Computed values

1. B2 RhY: PBE (remark: doubtful) mean density of states in a window of roughly ±0.2 eV centred on EF 0.522 states/eV per atom, mean magnitude of the group velocity on the Fermi surface 4.924 10⁵ m/s
2. Au1 In2 (Fm-3m), +2% uniaxial strain along [110]: PBE mean density of states in a window of roughly ±0.2 eV centred on EF 0.350 states/eV per atom, mean magnitude of the group velocity on the Fermi surface 11.36 10⁵ m/s, total energy per atom referenced to zero strain 1.222 meV per atom, uniaxial stress (tension positive) 0.940 GPa
3. B2 AgCd: PBEsol mean density of states in a window of roughly ±0.2 eV centred on EF 0.250 states/eV per atom, mean magnitude of the group velocity on the Fermi surface 14.60 10⁵ m/s, isotropically averaged Drude plasma energy 9.243 eV, product of resistivity and electron mean free path, averaged over directions 8.860 10⁻¹⁶ Ω m²
4. Ag1 Mo1 (P4/nmm): PBE mean density of states in a window of roughly ±0.2 eV centred on EF 0.855 states/eV per atom, mean magnitude of the group velocity on the Fermi surface 3.897 10⁵ m/s